DFT results

When bis(cyclopentadienyl)nickel adsorbed on a full inhibitor layer of (dimethylamino)trimethylsilane (bound by SiMe3(NMe2) + H* → SiC3H9* + C2H7N; 0.7 per nm²) on methylated a-SiO2 slab modeling SiOCH, bearing 2.8 Si-CH3 groups and 1.4 OH groups per nm² (supercell area of 1.45 nm²) is calculated with transition-state theory on rev-vdW-DF2//r²SCAN+rVV10 (remark: not checked against measurements; one patch of a glass that a learned potential made; the slab may have a lower form; with estimated vibrations), the Arrhenius activation energy of molecular desorption (250 °C) is 0.42 eV, the log10 of the rate constant of molecular desorption in s⁻¹ (150 °C) is 11.2, the log10 of the rate constant of molecular desorption in s⁻¹ (250 °C) is 12.2 and the log10 of the rate constant of molecular desorption in s⁻¹ (350 °C) is 12.8. We ran transition-state theory on optB88-vdW//r²SCAN+rVV10 on the reaction C2H5S* → C2H5* + S* at a full inhibitor layer of diethyl disulfide (bound by Et2S2 → 2 C2H5S*; 2.6 per nm²) on bare Mo(110) (1.54 nm² cell) (remark: r2SCAN+rVV10 missed its lab check on layers' densities and losses; the products may lie far above their lowest places; with estimated vibrations) and found that its log10 of the reverse rate constant in s⁻¹ (250 °C) is 2.8. When the reaction Ru(EtCp)2 → C14H17Ru* + H* (by C-H scission, with the H going to the surface's O; Ru(EtCp)2 = bis(ethylcyclopentadienyl)ruthenium) at a full inhibitor layer of aniline (bound by aniline → C6H6N* + ½ H2; 4.0 per nm²) on Ru(0001)-(2×2)-O (0.25 ML, hcp sites) (1.76 nm² slab cell, gas phase at 10 Pa) is calculated with transition-state theory on optB88-vdW//r²SCAN+rVV10 (remark: not checked against measurements; the inhibitors move aside, over an unknown barrier; the product can fall back, so it assumes a further step that takes 1 s; with estimated vibrations), the log10 of the net rate per site in s⁻¹, ignoring competing reactions (150 °C) is -27.4, the log10 of the net rate per site in s⁻¹, ignoring competing reactions (250 °C) is -24.9 and the log10 of the net rate per site in s⁻¹, ignoring competing reactions (350 °C) is -23.1. We ran transition-state theory on optB88-vdW//r²SCAN+rVV10 on the reaction HfCl4 → HfCl3* + Cl* at a full inhibitor layer of aniline (bound by aniline → aniline*; 3.3 per nm²) on amorphous HfO2 with 6.7 F per nm² (1.19 nm² cell, gas at 10 Pa) (remark: not checked against measurements; a surface atom is drawn up, over an unknown barrier; from a constrained structure, not a true saddle; one patch of a glass that a learned potential made; the product can fall back, so it assumes a further step that takes 1 s; the slab has a lower form; the true top may be higher; with estimated vibrations) and found that its log10 of the net rate per site in s⁻¹, ignoring competing reactions (150 °C) is -7.3, its log10 of the net rate per site in s⁻¹, ignoring competing reactions (250 °C) is -8.5 and its log10 of the net rate per site in s⁻¹, ignoring competing reactions (350 °C) is -9.4.